| Formula | Space group | Case | Functional | Remark | Formation energy [eV] |
|---|---|---|---|---|---|
| W3B | Cmcm, orthorhombic | neutral V_{W} defect (11-fold site), 24-site supercell, μ_B at the B-rich limit | BLYP | doubtful: it includes the strain energy of another functional's geometry | 1.43 |